Relaxed structures from a DFT study of these cases:
- interstitial B in NbC (Fm-3m)
- a neutral C vacancy in NbC (Fm-3m)
- B trapped at a vacancy of C in NbC (Fm-3m)
- a neutral Nb vacancy in NbC (Fm-3m)
- B trapped at a vacancy of Nb in NbC (Fm-3m)
- B migration by the interstitial mechanism in NbC (Fm-3m)

They can include metastable forms, forms that only their symmetry keeps from distorting, and reference structures, such as a clean host or a free molecule. Many lattices were held, and may come from another functional. Learned potentials proposed many of the starting structures, and made any amorphous part.

A supercell (1 B, 64 C and 64 Nb atoms), relaxed in r2SCAN:
129
Lattice="0 9.015 9.015 9.015 0 9.015 9.015 9.015 0" pbc="T T T"
Nb 8.991 6.784 2.249
C 2.333 2.431 2.333
C 4.32 4.429 2.328
Nb 4.51 6.76 2.251
C 6.743 6.754 2.252
C 9.021 9.031 2.252
Nb 9.013 11.266 2.265
B 3.184 3.566 3.184
C 2.327 4.428 4.321
C 6.803 4.515 4.513
Nb 9.006 4.497 4.514
Nb 2.25 6.761 4.51
C 4.514 6.777 4.515
Nb 6.764 6.75 4.5
C 9.012 6.765 4.498
Nb 11.261 6.772 4.513
Nb 4.499 8.998 4.498
C 6.757 9.019 4.51
Nb 9.015 9.03 4.49
C 11.264 8.973 4.511
C 8.999 11.264 4.515
Nb 9.02 13.506 4.511
C 4.553 2.204 4.553
Nb 4.634 4.574 4.635
Nb 11.198 11.137 4.644
Nb 6.745 4.525 6.745
C 9.012 4.512 6.737
C 2.251 6.754 6.743
Nb 9.012 6.771 6.746
C 11.266 6.764 6.736
C 9.02 13.524 6.746
C 6.766 2.247 6.766
C 4.512 4.515 6.804
Nb 4.5 6.751 6.764
C 6.758 6.772 6.759
C 4.509 9.019 6.758
Nb 6.767 9.004 6.766
C 9.004 9.018 6.763
Nb 11.263 9.028 6.755
C 13.532 9.01 6.765
C 6.759 11.269 6.759
Nb 9.025 11.275 6.751
C 11.263 11.265 6.806
Nb 13.511 11.283 6.768
Nb 11.287 13.505 6.78
Nb 8.947 4.532 8.948
C 11.234 4.538 8.918
Nb 11.268 6.824 8.949
C 9.014 2.261 9.014
Nb 4.514 4.497 9.006
C 6.737 4.512 9.013
Nb 2.248 6.784 8.991
C 4.498 6.765 9.012
Nb 6.746 6.771 9.012
C 8.99 6.786 8.991
C 13.517 6.763 9.014
Nb 15.762 6.76 9.02
C 2.251 9.031 9.022
Nb 4.489 9.03 9.017
C 6.762 9.018 9.005
Nb 9.02 9.014 9.02
C 11.264 9.041 9.015
Nb 13.512 9.027 9.024
C 15.775 9.016 9.015
Nb 2.264 11.267 9.013
C 4.515 11.264 8.999
Nb 6.75 11.274 9.025
C 9.012 11.28 9.012
Nb 11.278 11.267 9.005
C 13.525 11.266 9.021
Nb 15.769 11.268 9.03
Nb 4.511 13.506 9.02
C 6.746 13.524 9.02
Nb 8.987 13.544 8.988
C 11.255 13.534 8.998
C 9.008 15.783 9.008
Nb 9.027 18.022 9.026
Nb 10.994 4.784 10.995
C 8.917 4.538 11.234
C 11.239 6.86 11.239
Nb 4.644 11.137 11.199
Nb 11.243 13.547 11.244
Nb 4.513 6.771 11.261
C 6.736 6.764 11.266
Nb 8.949 6.824 11.269
C 4.511 8.973 11.265
Nb 6.754 9.028 11.264
C 9.015 9.041 11.264
Nb 11.285 9 11.284
C 13.526 9.013 11.268
Nb 15.769 9.029 11.26
C 6.805 11.265 11.263
Nb 9.005 11.267 11.278
C 11.268 11.288 11.269
Nb 13.517 11.275 11.273
C 15.778 11.265 11.267
Nb 6.78 13.505 11.287
C 8.997 13.534 11.255
C 13.503 13.525 11.269
Nb 15.787 13.5 11.291
C 11.258 15.791 11.258
Nb 11.282 18.014 11.282
C 9.013 6.763 13.517
C 6.764 9.01 13.532
Nb 9.022 9.027 13.514
C 11.268 9.013 13.527
Nb 6.768 11.284 13.512
C 9.021 11.266 13.526
Nb 11.272 11.274 13.517
C 13.528 11.262 13.529
Nb 15.791 11.29 13.505
C 11.269 13.525 13.504
Nb 13.516 13.523 13.517
C 15.777 13.523 13.527
C 13.523 15.77 13.524
Nb 15.784 15.757 13.52
Nb 13.52 18.023 13.519
Nb 9.02 6.76 15.762
C 9.014 9.016 15.776
Nb 11.259 9.029 15.77
Nb 9.029 11.269 15.769
C 11.266 11.265 15.778
Nb 13.505 11.289 15.792
Nb 11.291 13.5 15.787
C 13.527 13.523 15.777
Nb 15.764 13.542 15.765
Nb 13.52 15.757 15.784
C 15.775 15.777 15.776
Nb 15.787 18.009 15.786

A supercell (1 B, 64 C and 64 Nb atoms), relaxed in r2SCAN:
129
Lattice="0 9.015 9.015 9.015 0 9.015 9.015 9.015 0" pbc="T T T"
Nb 2.263 2.264 0.001
Nb 4.493 4.495 0.004
Nb 6.751 6.751 0.012
Nb 2.262 0.003 2.261
Nb 0.002 2.263 2.262
C 4.404 4.406 2.346
Nb 6.762 4.504 2.262
Nb 4.502 6.764 2.262
C 6.756 6.757 2.252
Nb 9.014 6.763 2.256
Nb 6.764 9.013 2.258
C 9.022 9.022 2.253
C 2.361 2.362 2.36
B 3.368 3.371 3.37
C 4.404 2.348 4.404
C 2.348 4.404 4.403
Nb 4.493 0.007 4.492
Nb 6.762 2.264 4.501
Nb 0.004 4.495 4.492
C 6.816 4.524 4.522
Nb 2.263 6.763 4.5
C 4.523 6.816 4.522
Nb 6.773 6.774 4.5
C 9.023 6.757 4.509
C 6.756 9.023 4.509
Nb 9.01 9.009 4.507
C 11.258 8.961 4.519
C 8.961 11.258 4.519
Nb 4.67 4.669 4.669
Nb 11.103 11.102 4.684
Nb 6.748 0.015 6.748
Nb 0.014 6.75 6.75
Nb 4.503 2.264 6.761
C 6.756 2.253 6.755
Nb 9.014 2.258 6.763
Nb 2.262 4.504 6.761
C 4.523 4.524 6.814
Nb 6.775 4.5 6.773
C 9.023 4.511 6.755
Nb 11.278 4.503 6.775
C 2.253 6.757 6.755
Nb 4.501 6.773 6.772
C 6.77 6.771 6.769
Nb 9.024 6.759 6.758
C 11.269 6.757 6.756
Nb 13.519 6.763 6.763
Nb 2.259 9.013 6.763
C 4.51 9.023 6.756
Nb 6.757 9.026 6.756
C 9.007 9.008 6.772
Nb 11.281 9.002 6.773
C 13.526 9.02 6.757
C 6.757 11.27 6.756
Nb 9.003 11.28 6.773
C 11.258 11.259 6.821
Nb 6.764 13.518 6.763
C 9.02 13.527 6.757
Nb 9.014 0.002 9.014
Nb 6.764 2.258 9.012
C 9.022 2.254 9.021
Nb 4.497 4.499 8.994
C 6.757 4.511 9.021
Nb 9.01 4.506 9.009
C 11.258 4.52 8.96
Nb 2.258 6.764 9.013
C 4.51 6.757 9.021
Nb 6.759 6.759 9.022
C 9.007 6.773 9.006
Nb 11.279 6.773 9.004
C 13.526 6.759 9.019
C 2.254 9.023 9.021
Nb 4.508 9.009 9.009
C 6.772 9.008 9.006
Nb 9.014 9.017 9.014
C 11.269 9.025 9.023
Nb 13.531 9.019 9.02
C 15.779 9.014 9.012
C 4.519 11.258 8.96
Nb 6.773 11.279 9.003
C 9.024 11.269 9.024
Nb 11.28 11.281 8.999
C 13.529 11.265 9.01
C 6.758 13.527 9.019
Nb 9.02 13.529 9.02
C 11.264 13.53 9.01
C 9.013 15.779 9.012
Nb 11.103 4.684 11.102
Nb 4.684 11.103 11.103
Nb 6.776 4.503 11.277
C 8.96 4.52 11.257
Nb 4.501 6.777 11.277
C 6.757 6.757 11.268
Nb 9.004 6.774 11.278
C 11.259 6.823 11.258
C 4.52 8.961 11.257
Nb 6.774 9.003 11.279
C 9.024 9.025 11.268
Nb 11.279 9.001 11.278
C 13.529 9.012 11.263
C 6.822 11.259 11.258
Nb 9 11.281 11.279
C 11.275 11.275 11.274
Nb 13.526 11.27 11.268
C 15.784 11.265 11.263
C 9.011 13.53 11.263
Nb 11.271 13.525 11.268
C 13.521 13.521 11.272
C 11.264 15.784 11.263
Nb 6.763 6.763 13.518
C 9.02 6.759 13.525
C 6.758 9.02 13.525
Nb 9.021 9.02 13.529
C 11.264 9.012 13.528
Nb 13.511 8.998 13.51
C 9.011 11.264 13.528
Nb 11.27 11.27 13.524
C 13.521 11.274 13.52
Nb 15.792 11.28 13.515
Nb 8.996 13.514 13.51
C 11.274 13.521 13.52
Nb 13.53 13.529 13.528
C 15.782 13.529 13.527
Nb 11.279 15.792 13.514
C 13.529 15.782 13.528
C 9.013 9.014 15.777
C 11.264 11.265 15.783
Nb 13.517 11.28 15.791
C 13.529 13.529 15.781
C 15.779 15.78 15.778

A supercell (1 B, 63 C and 64 Nb atoms), relaxed in r2SCAN:
128
Lattice="0 9.015 9.015 9.015 0 9.015 9.015 9.015 0" pbc="T T T"
Nb 6.743 6.739 0.015
Nb 6.742 4.526 2.248
Nb 4.527 6.75 2.242
B 2.254 2.254 2.254
Nb 4.515 2.261 2.26
Nb 2.269 4.515 2.256
C 4.508 4.508 2.255
C 6.761 6.761 2.254
Nb 8.995 6.772 2.265
Nb 6.78 8.995 2.26
C 9.014 9.014 2.253
Nb 11.253 9.007 2.252
Nb 6.745 2.232 4.525
Nb 2.267 2.271 4.516
C 4.508 2.255 4.509
C 2.255 4.508 4.509
Nb 4.526 4.523 4.508
C 6.76 4.507 4.508
Nb 8.996 4.492 4.509
Nb 2.235 6.741 4.526
Nb 11.25 6.742 4.525
C 4.507 6.76 4.507
Nb 6.779 6.782 4.493
C 9.014 6.761 4.508
Nb 4.489 8.999 4.509
C 6.761 9.014 4.508
Nb 9.03 9.027 4.51
C 11.268 9.012 4.51
Nb 13.507 8.997 4.511
Nb 6.746 11.247 4.524
C 9.012 11.268 4.51
Nb 9.034 6.747 6.749
Nb 6.74 0.017 6.756
Nb 4.527 2.239 6.752
C 6.761 2.253 6.761
Nb 8.995 2.268 6.77
Nb 2.232 4.527 6.757
C 4.507 4.507 6.761
Nb 6.782 4.49 6.767
C 9.014 4.508 6.762
Nb 11.247 4.526 6.758
Nb 0.018 6.747 6.751
C 2.253 6.761 6.761
Nb 4.489 6.775 6.772
C 6.761 6.761 6.761
C 11.268 6.761 6.761
Nb 13.503 6.775 6.773
Nb 2.275 8.995 6.766
C 4.508 9.014 6.761
Nb 6.739 9.033 6.755
C 9.014 9.014 6.761
Nb 11.29 8.995 6.765
C 13.523 9.014 6.761
Nb 4.527 11.254 6.753
C 6.761 11.268 6.761
Nb 8.995 11.283 6.77
C 11.269 11.269 6.771
Nb 6.783 13.504 6.768
C 9.014 13.523 6.761
Nb 6.777 2.275 8.998
C 9.014 2.252 9.014
C 6.761 4.508 9.014
Nb 9.03 4.525 9.012
C 11.269 4.51 9.013
Nb 13.507 4.494 9.013
Nb 6.742 6.739 9.031
Nb 2.272 6.781 8.997
C 4.508 6.761 9.015
C 9.014 6.761 9.015
Nb 11.287 6.78 8.998
C 13.523 6.761 9.015
C 2.252 9.013 9.014
Nb 4.528 9.028 9.012
C 6.761 9.014 9.014
Nb 8.995 8.998 9.014
C 11.268 9.014 9.014
Nb 13.541 9.03 9.014
C 15.777 9.014 9.015
Nb 18.011 8.998 9.015
Nb 11.251 11.246 9.036
C 4.51 11.268 9.013
Nb 6.776 11.29 8.998
C 9.014 11.268 9.014
C 13.523 11.268 9.015
C 6.761 13.523 9.015
Nb 9.032 13.538 9.014
C 11.268 13.523 9.015
Nb 13.504 13.507 9.016
C 9.015 15.777 9.015
Nb 6.743 4.526 11.263
C 9.012 4.51 11.269
Nb 4.526 6.75 11.258
C 6.761 6.761 11.269
Nb 8.995 6.771 11.28
C 11.269 6.771 11.27
C 4.51 9.012 11.269
Nb 6.779 8.996 11.275
C 9.014 9.014 11.269
Nb 11.248 9.037 11.263
C 13.523 9.014 11.269
C 6.771 11.269 11.27
Nb 9.037 11.255 11.258
C 11.268 11.268 11.269
Nb 13.5 11.282 11.28
C 15.766 11.268 11.268
Nb 18.022 11.26 11.262
C 9.014 13.523 11.269
Nb 11.289 13.5 11.275
C 13.523 13.523 11.269
C 11.268 15.766 11.268
Nb 6.78 6.783 13.507
C 9.014 6.761 13.523
C 6.761 9.014 13.523
Nb 9.033 9.03 13.522
C 11.269 9.014 13.523
C 9.014 11.268 13.523
Nb 11.286 11.29 13.502
C 13.523 11.269 13.523
C 11.269 13.523 13.523
Nb 13.542 13.539 13.524
C 15.776 13.523 13.523
Nb 18.009 13.51 13.526
C 13.523 15.776 13.523
C 9.015 9.015 15.777
C 11.268 11.268 15.767
C 13.523 13.523 15.776
C 15.776 15.776 15.777
Nb 11.255 11.251 18.022

A supercell (1 B, 64 C and 63 Nb atoms), relaxed in r2SCAN:
128
Lattice="0 9.015 9.015 9.015 0 9.015 9.015 9.015 0" pbc="T T T"
Nb 2.193 0.02 2.194
C 2.243 2.242 2.245
C 4.504 4.509 2.249
Nb 6.749 4.545 2.233
C 6.771 6.768 2.248
Nb 2.259 4.466 2.259
Nb 4.502 6.759 2.256
Nb 6.827 8.985 2.275
C 9.018 9.011 2.309
Nb 9.005 11.2 2.275
Nb 4.473 0.021 4.475
C 4.499 2.259 4.501
C 2.248 4.509 4.506
Nb 4.517 4.496 4.517
C 6.755 4.514 4.501
Nb 8.997 4.532 4.486
Nb 2.254 6.759 4.504
C 4.506 6.764 4.507
Nb 6.753 6.777 4.516
C 9.016 6.764 4.51
C 6.765 9.015 4.507
C 11.263 9.011 4.512
Nb 6.775 11.249 4.499
C 9.013 11.264 4.507
Nb 11.25 11.276 4.516
Nb 9.033 8.992 4.579
Nb 6.687 0.038 6.689
C 6.733 2.278 6.735
Nb 6.741 9.054 6.743
Nb 9.022 11.288 6.741
Nb 2.23 4.545 6.751
C 4.499 4.514 6.756
Nb 6.772 4.479 6.772
C 9.014 4.513 6.758
Nb 11.248 4.534 6.756
Nb 9.004 6.719 6.788
C 2.247 6.768 6.772
Nb 4.515 6.777 6.754
C 6.757 6.763 6.759
C 11.274 6.754 6.761
Nb 2.274 8.985 6.827
C 4.506 9.015 6.766
C 9.018 9.01 6.788
Nb 11.304 8.978 6.789
C 13.515 9.014 6.758
Nb 4.498 11.249 6.777
C 6.761 11.269 6.763
C 11.265 11.271 6.759
Nb 13.5 11.265 6.771
Nb 6.783 13.483 6.784
C 9.015 13.525 6.766
Nb 9.007 15.762 6.834
B 8.404 0.615 8.406
C 8.969 2.019 8.971
Nb 4.484 4.532 9
C 6.756 4.513 9.016
Nb 9.022 4.494 9.022
C 11.259 4.489 9.015
Nb 13.497 4.536 8.998
Nb 6.786 6.719 9.005
C 9.022 6.734 9.023
C 4.509 6.764 9.018
Nb 11.251 6.777 9.027
C 13.539 6.771 9.017
C 2.308 9.011 9.02
Nb 4.578 8.992 9.033
C 6.787 9.01 9.019
Nb 8.998 9.029 9
C 11.295 9.007 9.021
Nb 13.538 9.003 9.033
C 16.01 9.056 8.976
Nb 2.274 11.199 9.007
C 9.02 11.241 9.021
Nb 11.307 11.24 9.002
C 4.505 11.264 9.015
Nb 6.74 11.289 9.024
C 13.512 11.272 9.015
Nb 15.701 11.337 9.032
C 6.764 13.524 9.016
Nb 9.034 13.452 9.034
C 11.263 13.52 9.018
C 9.017 15.723 9.019
Nb 6.833 15.761 9.009
Nb 11.212 15.829 9.033
Nb 9.031 15.828 11.213
Nb 6.754 4.534 11.251
C 9.014 4.489 11.26
C 6.76 6.754 11.275
Nb 9.026 6.776 11.252
C 11.277 6.753 11.278
C 4.51 9.011 11.264
Nb 6.788 8.978 11.305
C 9.02 9.007 11.296
Nb 11.26 9.048 11.262
C 13.535 9.013 11.26
Nb 9 11.241 11.309
Nb 4.515 11.275 11.251
C 6.757 11.271 11.266
C 11.273 11.271 11.274
Nb 13.539 11.271 11.255
C 15.776 11.267 11.268
C 9.016 13.519 11.264
Nb 11.281 13.478 11.282
C 13.52 13.522 11.27
C 11.27 15.773 11.272
Nb 13.512 15.769 11.28
Nb 8.996 4.536 13.5
C 9.015 6.771 13.54
C 6.757 9.014 13.517
Nb 9.032 9.003 13.539
C 11.259 9.013 13.537
Nb 13.498 9.029 13.499
Nb 6.769 11.264 13.502
C 9.013 11.272 13.514
Nb 11.254 11.271 13.54
C 13.523 11.269 13.525
C 11.269 13.522 13.522
Nb 13.54 13.504 13.54
C 15.776 13.523 13.524
Nb 11.278 15.768 13.514
C 13.521 15.776 13.523
Nb 15.77 15.792 13.542
Nb 9.03 11.337 15.703
C 11.267 11.267 15.778
C 13.522 13.523 15.777
Nb 13.54 15.791 15.771
C 15.775 15.78 15.777
C 8.975 9.056 16.011
